Computed values

With r2SCAN, we obtain for the (110) face of AlCoMn2 (space group F-43m, no. 216) an E_ads(C) from r2SCAN of 1.853 eV, a *CH3 adsorption energy ΔE from r2SCAN of 0.22 eV and a ΔE(C*) − ΔE(CH3*) computed with r2SCAN of 1.63 eV.

With r2SCAN, we obtain for the (01-12) face of BiSn2Ga (space group R3m, no. 160) (slab: large) an E_ads(C) from r2SCAN of 4.30 eV.

With r2SCAN, we obtain for the (0001) face of Fe5Ge (space group P-3m1, no. 164) (slab: large) an E_ads(C) from r2SCAN of 1.87 eV, an E_ads(O) from r2SCAN of -0.71 eV and a difference in adsorption energies (C minus O) at the r²SCAN level of 2.58 eV.

Calculations on the (114) face of In2Pd5Tb (space group I4/mmm, no. 139) with r2SCAN yield an E_ads(C) from r2SCAN of 2.725 eV, a *CH3 adsorption energy ΔE from r2SCAN of 0.50 eV and a ΔE(C*) − ΔE(CH3*) computed with r2SCAN of 2.22 eV.

Calculations on the (110) surface of W5Mo4 (space group I4/mmm) (slab: large) with r2SCAN yield an E_ads(C) from r2SCAN of 1.07 eV, an E_ads(O) from r2SCAN of -1.95 eV and a difference in adsorption energies (C minus O) at the r²SCAN level of 3.02 eV.

With r2SCAN, we obtain for the (311) face of GaFeMn4 (space group Cmmm, no. 65) (slab: large) an E_ads(C) from r2SCAN of 2.24 eV, an E_ads(O) from r2SCAN of -1.25 eV and a difference in adsorption energies (C minus O) at the r²SCAN level of 3.50 eV.

With r2SCAN, we obtain for the (0001) face of AlFe6Ge (space group R-3m, no. 166) (slab: large) an E_ads(C) from r2SCAN of 1.89 eV, an E_ads(O) from r2SCAN of -0.73 eV and a difference in adsorption energies (C minus O) at the r²SCAN level of 2.621 eV.

Calculations on the (112) face of BiInPd6 (space group P4/mmm, no. 123) with r2SCAN yield an E_ads(C) from r2SCAN of 2.803 eV, a *CH3 adsorption energy ΔE from r2SCAN of 0.86 eV and a ΔE(C*) − ΔE(CH3*) computed with r2SCAN of 1.94 eV.

Calculations on the (11-20) face of SnGa3Co4 (space group R-3m, no. 166) with r2SCAN yield an E_ads(C) from r2SCAN of 2.718 eV, a *CH3 adsorption energy ΔE from r2SCAN of 0.85 eV and a ΔE(C*) − ΔE(CH3*) computed with r2SCAN of 1.87 eV.

Calculations on Ni4Tb3As4 (space group Immm, no. 71) with r2SCAN yield an E_ads(C) from r2SCAN of 2.655 eV and a ΔE(C*) − ΔE(CH3*) computed with r2SCAN of 2.40 eV.